Calculated properties

| Compound | Space group | Functional | Largest on-site spin moment [μB] |
|---|---|---|---|
| Cu4ZnCdO8 | F-43m | HSE06 | 0.994 |